Crystal & Space group & System & Theory & Remark & Result \\
\hline
Ta$_5$Nb$_5$Mn$_2$ & Pmma & 2:2 superlattice & SevenNet-l3i5 (machine-learned potential) & - & polycrystalline shear modulus in the Voigt-Reuss-Hill approximation 28.44 GPa; Hill Young's modulus E$_H$ 81.21 GPa; Poisson's ratio (Voigt–Reuss–Hill average) 0.428; longitudinal acoustic velocity (polycrystalline average) 4.356 km/s; transverse acoustic velocity v$_T$ in polycrystalline form 1.548 km/s; θ$_D$ from the mean sound velocity 202.7 K \\
PtAuNiGa & P4/mmm & 2 + 2 superlattice & SevenNet-l3i5 (machine-learned potential) & - & mean atomic volume 15.1 Å^3/atom \\
Hf$_4$ZrTiN$_2$ & Cmmm & 2:2 superlattice & r2SCAN+SOC & - & density of states within about 0.4 eV of the Fermi energy 0.556 states/eV per atom \\
Mn3Fe3Co2 & Pmm2 & 1 + 1 superlattice & HSE12 & - & calculated energy band gap 0.00 eV \\
hcp indium & P6$_3$/mmc & - & vdW-DF3-opt1 & - & density of states within about 0.4 eV of the Fermi energy 0.472 states/eV per atom \\
SnGeSTe & R3m & - & PBEsol0 & - & calculated energy band gap 1.21 eV \\
Au$_{3}$RhTiHf & P4mm, no. 99 & 1:1 superlattice & rMS-RPBEl & - & mean atomic volume 16.8 Å^3/atom \\
TiCuAu & P6/mmm & 1 + 1 superlattice & SCAN+rVV10 & - & ΔH$_f$ -0.30 eV per atom \\
Ag$_2$PbSe$_3$ & Cmc2$_1$ & - & EV93 & - & calculated energy band gap 0.00 eV \\
MnVFeSi & F-43m & 1 + 1 superlattice & LDA & not the ground state & ΔH$_f$ -0.29 eV per atom \\
TaTiSi$_4$ & F222 & 1:1 superlattice & optB86b-vdW & - & density of states within about 0.4 eV of the Fermi energy 0.288 states/eV per atom \\
Cr2B & I4/mcm & - & HSE12 & - & density of states within about 0.4 eV of the Fermi energy 0.351 states/eV per atom \\
VMo$_2$ & P$\bar{3}$m1 & - & PBEsol & - & density of states within about 0.4 eV of the Fermi energy 0.608 states/eV per atom; polycrystalline shear modulus in the Voigt-Reuss-Hill approximation 108.5 GPa; Hill Young's modulus E$_H$ 285.4 GPa; c$_{11}$ 391.5 GPa; c$_{12}$ 177.5 GPa; c$_{13}$ 198.5 GPa \\
Cr$_2$As & Fm$\bar{3}$m & - & LDA & not the ground state & net magnetization 1.24 μB/atom \\
Ti3GeN & Cmcm & - & PBEsol & - & mean atomic volume 13.1 Å^3/atom \\
Sn3Se & Pmm2 & - & PBEsol & - & a 4.205 Å; lattice parameter b 6.010 Å; lattice parameter c 4.262 Å; crystallographic density D$_x$ 6.708 g/cm3; mean nearest-neighbour distance 2.903 Å; Se–neighbour distance averaged over the 6 closest atoms 3.000 Å \\